Computed values

With r2SCAN with semicore states, we obtain for an In atom (bonded to 6 O at 2.04 to 2.33 Å) in amorphous phase of In-Ga-Zn-O with 2:1:2 cation stoichiometry (defect-free, quenched sample 5) (remark: such values missed their lab check, which had only other elements; a learned potential made the glass) a quadrupole coupling C_Q of ¹¹⁵In of 183 MHz.
Calculations on an In atom (bonded to 4 O; to 5 O without the defect; 2.67 Å from the defect) at an O vacancy holding one H (charge -1; as H on metal; the missing O was bonded to 3 In and 1 Zn; nearest metals In at 2.0 Å, In at 2.0 Å, Zn at 2.3 Å, In at 2.7 Å and Zn at 3.2 Å) in amorphous In-Ga-Zn oxide (In:Ga:Zn = 4:2:3) with LAK on r2SCAN geometries (remark: such values missed their lab check, which had only other elements; a learned potential made the glass; it may ionize in a larger cell; metals trap two of the electrons, and in HSE06 such forms are almost never as stable as charge +1; the sign means little, as η is near 1) yield a quadrupole coupling C_Q of ¹¹⁵In of -107 MHz.